Simulation summary

DFT (PBEsol) run on ZnInGaO4 [R3m], substitutional W impurity at the In site, ordered approximant, q = +2 defect with 1 unpaired e⁻ (remark: its small supercell probably lowers the symmetry; sensitive to a small gap between the defect's levels) finished: k_stretch(W–O) for the nearest O = 10.1 eV/Å², radial W–O force constant k_r (2nd closest neighbouring O atom) = 7.1 eV/Å², spring constant for stretching between tungsten and the 3rd to 4th closest oxygen atoms = 7.0 eV/Å², spring constant along the line from tungsten to the 5th closest oxygen atom = 6.4 eV/Å², spring constant along the line from tungsten to the 6th closest oxygen atom = 5.6 eV/Å²